Simulation summary

* lithium silver indium telluride (LiAgIn₂Te₄) (I-4): PET-OMAD-S (machine-learned potential) E_f -0.40 eV per atom
* hafnium niobium nitride (Hf₂NbN₃) (P-3m1): GGA-PBE (remark: doubtful: it includes the strain energy of another functional's geometry) E_f -1.60 eV per atom
* WSiC₂ (P-4m2): r2SCAN+SOC (remark: doubtful: it includes the strain energy of another functional's geometry) E_f 0.25 eV per atom
* Ti-Mo compound TiMo₂ (P-3m1): MACE-MPA-0 (machine-learned potential) E_f -0.14 eV per atom
* Ti2RuAl (P3m1): GGA-PBEsol E_f -0.24 eV per atom
* ordered In₀.₂₅Ga₀.₇₅As (P-4m2): DFT-LDA E_f -0.28 eV per atom
* tetragonal TlInTe2 (I4/mcm): r2SCAN+rVV10 (remark: doubtful: it includes the strain energy of another functional's geometry) E_f -0.47 eV per atom
* lanthanum iridium silicide (LaIrSi₃) (I4mm): revPBE (remark: doubtful: it includes the strain energy of another functional's geometry) E_f -0.82 eV per atom